Within r2SCAN+U shifted to the HSE06 gap, Ga2MnF6 (C2/c) is found to have a long-wavelength index of refraction of 1.53, an electronic dielectric constant of 2.35, a n at 589 nm of 1.55, a birefringence in the long-wavelength limit of 0.036, a birefringence at a wavelength of 589 nm of 0.042 and an Abbe no. of 42.
Within r2SCAN+U+rVV10 shifted to the HSE06 gap, TiInPbBr6 (P1) is found to have a long-wavelength index of refraction of 2.21, an electronic dielectric constant of 4.87, a n at 589 nm of 2.36, a birefringence in the long-wavelength limit of 0.138, a birefringence at a wavelength of 589 nm of 0.205 and an absorption threshold for vertical transitions at α = 1 μm⁻¹ of 2.33 eV.
SrBiIn2O6 (R3) was studied in r2SCAN shifted to the HSE06 gap, where its long-wavelength index of refraction equals 2.36, its electronic dielectric constant equals 5.58, its n at 589 nm equals 2.37, its birefringence in the long-wavelength limit equals 0.194, its birefringence at a wavelength of 589 nm equals 0.297 and its absorption threshold for vertical transitions at α = 1 μm⁻¹ equals 1.31 eV.
Within r2SCAN+U shifted to the HSE06 gap, Ba2MnO4 (I4/mmm) is found to have a long-wavelength index of refraction of 2.34, an electronic dielectric constant of 5.49, a n at 589 nm of 2.70, a birefringence in the long-wavelength limit of 0.087, a birefringence at a wavelength of 589 nm of 0.412 and an absorption threshold for vertical transitions at α = 1 μm⁻¹ of 1.93 eV.
Within r2SCAN shifted to the HSE06 gap+SOC, MgBiLiF6 (P-31c) is found to have a long-wavelength index of refraction of 1.61, an electronic dielectric constant of 2.60, a n at 589 nm of 1.63, a birefringence in the long-wavelength limit of 0.010, a birefringence at a wavelength of 589 nm of 0.011 and an Abbe no. of 37.
AlLiCs2Sb2 (Ibam) was studied in r2SCAN+rVV10 shifted to the HSE06 gap, where its long-wavelength index of refraction equals 2.73, its electronic dielectric constant equals 7.45, its n at 589 nm equals 3.36, its birefringence in the long-wavelength limit equals 0.217, its birefringence at a wavelength of 589 nm equals 0.517 and its absorption threshold for vertical transitions at α = 1 μm⁻¹ equals 1.99 eV.
CsCmMo2O8 (Pccm) was studied in r2SCAN shifted to the HSE06 gap, where its long-wavelength index of refraction equals 1.97, its electronic dielectric constant equals 3.87, its n at 589 nm equals 2.01, its birefringence in the long-wavelength limit equals 0.038, its birefringence at a wavelength of 589 nm equals 0.042 and its Abbe no. equals 31.
Within r2SCAN shifted to the HSE06 gap, Sr2LaSbO6 (R-3) is found to have a long-wavelength index of refraction of 1.88, an electronic dielectric constant of 3.55, a n at 589 nm of 1.91, a birefringence in the long-wavelength limit of 0.034, a birefringence at a wavelength of 589 nm of 0.036 and an Abbe no. of 44.
Pb3Na2Te4 (C2/m) was studied in r2SCAN shifted to the HSE06 gap+SOC, where its long-wavelength index of refraction equals 3.40, its electronic dielectric constant equals 11.5, its n at 589 nm equals 4.35, its birefringence in the long-wavelength limit equals 0.859, its birefringence at a wavelength of 589 nm equals 1.423 and its absorption threshold for vertical transitions at α = 1 μm⁻¹ equals 1.27 eV.
Within r2SCAN shifted to the HSE06 gap, BiPO4 (P21/m) is found to have a long-wavelength index of refraction of 1.92, an electronic dielectric constant of 3.69, a n at 589 nm of 1.96, a birefringence in the long-wavelength limit of 0.080, a birefringence at a wavelength of 589 nm of 0.084 and an Abbe no. of 36.
Zn2SiS4 (I-42m) was studied in r2SCAN shifted to the HSE06 gap, where its long-wavelength index of refraction equals 2.26, its electronic dielectric constant equals 5.12, its n at 589 nm equals 2.34, its birefringence in the long-wavelength limit equals 0.017, its birefringence at a wavelength of 589 nm equals 0.014 and its Abbe no. equals 22.
Within r2SCAN+rVV10 shifted to the HSE06 gap, C9H5ClN2O2 (P-1) is found to have a long-wavelength index of refraction of 1.90, an electronic dielectric constant of 3.60, a n at 589 nm of 1.99, a birefringence in the long-wavelength limit of 0.632, a birefringence at a wavelength of 589 nm of 0.784 and an Abbe no. of 11.
Within r2SCAN shifted to the HSE06 gap, TiBiSbO6 (P-31c) is found to have a long-wavelength index of refraction of 2.23, an electronic dielectric constant of 4.97, a n at 589 nm of 2.32, a birefringence in the long-wavelength limit of 0.039, a birefringence at a wavelength of 589 nm of 0.032 and an Abbe no. of 19.
LiTlTcF6 (P-31c) was studied in r2SCAN shifted to the HSE06 gap, where its long-wavelength index of refraction equals 1.61, its electronic dielectric constant equals 2.58, its n at 589 nm equals 1.63, its birefringence in the long-wavelength limit equals 0.005, its birefringence at a wavelength of 589 nm equals 0.006 and its Abbe no. equals 40.
9R-ZnS was studied in r2SCAN shifted to the HSE06 gap, where its long-wavelength index of refraction equals 2.28, its electronic dielectric constant equals 5.20, its n at 589 nm equals 2.37, its birefringence in the long-wavelength limit equals 0.012, its birefringence at a wavelength of 589 nm equals 0.013 and its Abbe no. equals 20. As measured, ZnS (wurtzite, P63mc) has a size of the birefringence of 0.004 (single crystal, at 1400 nm). As measured, ZnS (zincblende, F-43m) has a refractive index of 2.4 (300 K) and an electronic permittivity of 5.14.
Ra2VS4 (P21/m) was studied in r2SCAN+rVV10 shifted to the HSE06 gap, where its long-wavelength index of refraction equals 2.25, its electronic dielectric constant equals 5.05, its n at 589 nm equals 2.34, its birefringence in the long-wavelength limit equals 0.098, its birefringence at a wavelength of 589 nm equals 0.151 and its absorption threshold for vertical transitions at α = 1 μm⁻¹ equals 1.97 eV.
Within r2SCAN shifted to the HSE06 gap, Re3S4Cl (P21/c) is found to have a long-wavelength index of refraction of 2.83, an electronic dielectric constant of 8.02, a n at 589 nm of 3.12, a birefringence in the long-wavelength limit of 0.176, a birefringence at a wavelength of 589 nm of 0.278 and an absorption threshold for vertical transitions at α = 1 μm⁻¹ of 2.62 eV.
PaIn2Br6 (P21/c) was studied in r2SCAN+rVV10 shifted to the HSE06 gap, where its long-wavelength index of refraction equals 1.97, its electronic dielectric constant equals 3.88, its n at 589 nm equals 2.02, its birefringence in the long-wavelength limit equals 0.005, its birefringence at a wavelength of 589 nm equals 0.006 and its Abbe no. equals 26.
NpPdCaO6 (P-31c) was studied in r2SCAN shifted to the HSE06 gap, where its long-wavelength index of refraction equals 2.27, its electronic dielectric constant equals 5.17, its n at 589 nm equals 2.38, its birefringence in the long-wavelength limit equals 0.270, its birefringence at a wavelength of 589 nm equals 0.320 and its Abbe no. equals 15.
Within r2SCAN shifted to the HSE06 gap, Li3La2CeS6 (C2/m) is found to have a long-wavelength index of refraction of 2.15, an electronic dielectric constant of 4.63, a n at 589 nm of 2.22, a birefringence in the long-wavelength limit of 0.091, a birefringence at a wavelength of 589 nm of 0.104 and an absorption threshold for vertical transitions at α = 1 μm⁻¹ of 2.93 eV.
C5H3AgN6 (P21/c) was studied in r2SCAN+rVV10 shifted to the HSE06 gap, where its long-wavelength index of refraction equals 1.98, its electronic dielectric constant equals 3.93, its n at 589 nm equals 2.08, its birefringence in the long-wavelength limit equals 0.491, its birefringence at a wavelength of 589 nm equals 0.604 and its Abbe no. equals 10.
Co(OH)2 (C2/m) was studied in r2SCAN+U+rVV10 shifted to the HSE06 gap, where its long-wavelength index of refraction equals 1.74, its electronic dielectric constant equals 3.02, its n at 589 nm equals 1.76, its birefringence in the long-wavelength limit equals 0.026, its birefringence at a wavelength of 589 nm equals 0.022 and its Abbe no. equals 44.
Within r2SCAN+rVV10 shifted to the HSE06 gap, vacancy-ordered double perovskite ZrRb2Cl6 is found to have a long-wavelength index of refraction of 1.78, an electronic dielectric constant of 3.17, a n at 589 nm of 1.82, an Abbe no. of 28, an absorption threshold for vertical transitions at α = 1 μm⁻¹ of 4.98 eV and a calculated blueshift of the absorption onset from the bandgap of 0.14 eV.
Within r2SCAN+rVV10 shifted to the HSE06 gap, Hg5At2 (C2/m) is found to have a long-wavelength index of refraction of 3.78, an electronic dielectric constant of 14.3, a n at 589 nm of 4.37, a birefringence in the long-wavelength limit of 0.862, a birefringence at a wavelength of 589 nm of 1.390 and an absorption threshold for vertical transitions at α = 1 μm⁻¹ of 1.12 eV.
Within r2SCAN+U shifted to the HSE06 gap, CrO5P (Cc) is found to have a long-wavelength index of refraction of 2.02, an electronic dielectric constant of 4.06, a n at 589 nm of 2.09, a birefringence in the long-wavelength limit of 0.137, a birefringence at a wavelength of 589 nm of 0.149 and an Abbe no. of 16.
Within r2SCAN+rVV10 shifted to the HSE06 gap, LiSrSb (Pnma) is found to have a long-wavelength index of refraction of 2.94, an electronic dielectric constant of 8.63, a n at 589 nm of 3.62, a birefringence in the long-wavelength limit of 0.040, a birefringence at a wavelength of 589 nm of 0.051 and an absorption threshold for vertical transitions at α = 1 μm⁻¹ of 1.75 eV.
CrGaBiO6 (P42nm) was studied in r2SCAN shifted to the HSE06 gap, where its long-wavelength index of refraction equals 2.43, its electronic dielectric constant equals 5.89, its n at 589 nm equals 2.63, its birefringence in the long-wavelength limit equals 0.094, its birefringence at a wavelength of 589 nm equals 0.111 and its absorption threshold for vertical transitions at α = 1 μm⁻¹ equals 2.47 eV.
Sr4Hf3O10 (Cmce) was studied in r2SCAN shifted to the HSE06 gap, where its long-wavelength index of refraction equals 1.93, its electronic dielectric constant equals 3.74, its n at 589 nm equals 1.97, its birefringence in the long-wavelength limit equals 0.025, its birefringence at a wavelength of 589 nm equals 0.026 and its Abbe no. equals 43.
Zn2ScSbO6 (R3) was studied in r2SCAN shifted to the HSE06 gap, where its long-wavelength index of refraction equals 1.96, its electronic dielectric constant equals 3.85, its n at 589 nm equals 2.00, its birefringence in the long-wavelength limit equals 0.029, its birefringence at a wavelength of 589 nm equals 0.030 and its Abbe no. equals 40.
Within r2SCAN+U shifted to the HSE06 gap, FeCoCuF6 (P42nm) is found to have a long-wavelength index of refraction of 2.01, an electronic dielectric constant of 4.02, a n at 589 nm of 1.00, a birefringence in the long-wavelength limit of 0.201, a birefringence at a wavelength of 589 nm of 0.336 and an absorption threshold for vertical transitions at α = 1 μm⁻¹ of 1.32 eV.
Mn2YS4 (P-1) was studied in r2SCAN shifted to the HSE06 gap, where its long-wavelength index of refraction equals 2.75, its electronic dielectric constant equals 7.54, its n at 589 nm equals 2.81, its birefringence in the long-wavelength limit equals 0.323, its birefringence at a wavelength of 589 nm equals 0.419 and its absorption threshold for vertical transitions at α = 1 μm⁻¹ equals 1.36 eV.
Cs2SiTe4 (C2/m) was studied in r2SCAN+rVV10 shifted to the HSE06 gap, where its long-wavelength index of refraction equals 2.38, its electronic dielectric constant equals 5.67, its n at 589 nm equals 2.73, its birefringence in the long-wavelength limit equals 0.412, its birefringence at a wavelength of 589 nm equals 0.741 and its absorption threshold for vertical transitions at α = 1 μm⁻¹ equals 2.43 eV.